{"formula": "non-polar orthorhombic (Pbcn) ZrO2 with Y on 6.25% of the cation sites and Cl on 3.12% of the anion sites", "case": "stress-free, one quasi-random Zr30Y2O62Cl2 cell", "xc": "DFT-PBEsol", "remark": "not checked against measurements", "shortest pseudocubic lattice parameter [Å]": 5.044, "second-longest pseudocubic lattice parameter [Å]": 5.235, "maximum pseudocubic lattice parameter [Å]": 5.685}
{"formula": "Si(100)-(2×1), with one H on each dimer atom", "case": "band of the skeletal bend at C bonded to three C and Hf (mixed with the skeletal bend at CH bonded to two C and Hf; the higher in wavenumber of 2 such; 2 modes per cell) at the reacting site after the step Si-H* + Hf(MeCp)2Me(OMe) → Si-Hf(MeCp)2(OMe)* + CH4, 1.2 nm² cell", "xc": "r2SCAN+rVV10", "remark": "not checked against measurements; the product may have lower forms", "IR intensity per cell with the field normal to the surface [km/mol]": 0.1}
{"formula": "bare (111)-oriented Al", "case": "band of the antisymmetric C-H stretch of CH3 bonded to Al (2 modes per cell) at the reacting site after the step SiMe3* → SiMe2* + Me* (earlier: SiMe3(NMe2) dissociates at its bond to NMe2), 1.1 nm² supercell", "xc": "r2SCAN+rVV10", "remark": "not checked against measurements; the product may have lower forms", "IR intensity per cell with the field normal to the surface [km/mol]": 1.2}
{"formula": "β-Si3N4", "sg": "P63/m", "case": "Pd on Si's site, charge -1, spin 3/2, about Cs symmetry, nucleus: Si with 4 N at 1.68 to 1.75 Å, 2.96 Å from the atom with the most spin", "xc": "PBEsol on HSE06 geometries", "remark": "the ground state is unsure; the isotropic part lacks core polarization", "²⁹Si isotropic hf coupling (Axx + Ayy + Azz)/3 [MHz]": 0.63, "²⁹Si anisotropic hyperfine parameter b (with A∥ = a + 2b) [MHz]": 0.41}
{"formula": "amorphous ternary oxide containing indium and gallium in a mole ratio of 1 to 2", "case": "O atom (neighbours Ga at 1.91 Å (which has 4 O), Ga at 1.93 Å (5 O), In at 2.05 Å (5 O); 1.44 Å from the defect) at an O vacancy (charge +2; the missing O was bonded to 1 In and 2 Ga; nearest metals Ga at 1.7 Å, Ga at 2.0 Å, In at 2.5 Å, Ga at 3.0 Å and Ga at 3.0 Å), 1 eV smearing, energy calibration from the experimental ZnO peak position", "xc": "LAK with a full core hole on r2SCAN geometries", "remark": "such values missed their lab check; a learned potential made the glass", "X-ray absorption onset E_onset at the O K edge (0.25 Mb criterion) [eV]": 532.24, "O K-edge absorption centroid position in the 528–548 eV window [eV]": 538.59, "energy position of peak 1 of 4 in the O K-edge X-ray absorption near-edge structure [eV]": 534.3, "O K-edge absorption peak energy (2nd of 4 peaks) [eV]": 536.6, "O K-edge absorption peak energy (3rd of 4 peaks) [eV]": 539.2, "O K-edge XANES peak energy (peak 4 of 4) [eV]": 546.2}
{"formula": "oxygen vacancy (V_O) in the vicinity of the β-Ga₂O₃(010)/amorphous SiO₂ interface", "case": "β-Ga₂O₃ side of interface 1, 3.7 Å deep, site bound to 3 Ga atoms", "xc": "hybrid DFT (HSE06)", "remark": "one site in one model; this method missed its lab check; includes rebonding", "mass-weighted displacement ΔQ between charge states +2 and 0 [amu^½ Å]": 16.9}
{"formula": "amorphous ternary oxide containing gallium and zinc in a mole ratio of 1 to 2", "case": "Zn atom (bonded to 5 O; 3.91 Å from the defect) at an O vacancy holding one H (charge -1; as H on metal; the missing O was bonded to 1 Ga and 2 Zn; nearest metals Zn at 1.5 Å, Ga at 1.6 Å, Zn at 1.9 Å, Ga at 3.2 Å and Zn at 3.2 Å)", "xc": "DFT (r2SCAN)", "remark": "such values missed their lab check; a learned potential made the glass; metals trap two of the electrons, and in HSE06 such forms are almost never as stable as charge +1", "electric quadrupole interaction constant C_Q(⁶⁷Zn) [MHz]": -30.3, "EFG asymmetry parameter η": 0.79}
{"formula": "alpha-aluminum(III) oxide", "sg": "R3̄c", "case": "Ruᵢ, charge +3, spin 1/2, about C1 symmetry, nucleus: Al with 6 O at 1.85 to 1.99 Å, 3.37 Å from the atom with the most spin, the higher in isotropic coupling's size of 2 such", "xc": "DD-PBE0 on HSE06 geometries", "remark": "the sign means little, as η is near 1", "aluminum-27 nuclear quadrupole coupling eQV_zz/h [MHz]": 1.42}
{"formula": "ZnInGaO4", "sg": "R3m", "case": "Ba on In's site, ordered model, charge -1, no free-carrier scattering, 1e20 defects/cm³, averaged over directions", "xc": "HSE06 (partly with r2SCAN force constants) + T-matrix and Boltzmann transport", "remark": "the same calculation in r2SCAN missed its lab check on dopants that give free carriers; the defect's scattering is probably a little low; the real, disordered material conducts heat much less well", "lattice thermal conductivity κL at 300 K including only the force-constant perturbation of the defect [W/m-K]": 20.9}
{"formula": "In-Ga-Zn oxide (amorphous, 2:1:3 metal atomic ratio)", "case": "O atom (bonded to 1 In, 1 Ga and 1 Zn; 3.94 Å from the defect) at an O vacancy holding two H (charge 0; as two H on metals; the missing O was bonded to 2 In and 2 Zn; nearest metals In at 2.2 Å, In at 2.2 Å, Zn at 2.4 Å, Zn at 3.1 Å and Zn at 3.1 Å)", "xc": "HSE06 on r2SCAN geometries", "remark": "such values missed their lab check; a learned potential made the glass", "¹⁷O quadrupolar coupling constant C_Q [MHz]": 5.14}
{"formula": "TiRu", "sg": "Pm3̄m", "case": "O bound to the Ti vacancy, O coordinated by 1 Ru and 4 Ti, one Ru atom displaced from its own site onto the Ti sublattice", "xc": "RPBE on rescaled r2SCAN geometries", "remark": "not checked against measurements", "binding energy of interstitial oxygen to the vacancy excluding ZPE (positive for attraction) [eV]": 1.18, "trapping energy of interstitial oxygen at the vacancy (positive if trapping is favourable, including r2SCAN zero-point energy) [eV]": 1.17}
{"formula": "Mo", "sg": "Im-3m", "case": "ordered alloy with Ni on 1 of 16 Mo sites, neutral Mo15Ni cell of symmetry Pm-3m, in tension along [100], other stresses relaxed", "xc": "RPBE", "true tensile stress σ at ε = 1% [GPa]": 3.04, "true tensile stress σ at ε = 2.5% [GPa]": 7.24, "true tensile stress σ at ε = 5% [GPa]": 13.3, "true tensile stress σ at ε = 7.5% [GPa]": 17.9, "true tensile stress σ at ε = 10% [GPa]": 21.0, "true tensile stress σ at ε = 11.2% [GPa]": 21.7}